First-principles data

Al2Te2S (Cc) by r2SCAN+rVV10 => energy of formation -0.76 eV/atom
Au5SbS4 (P-1) by r2SCAN+rVV10 => energy of formation -0.08 eV/atom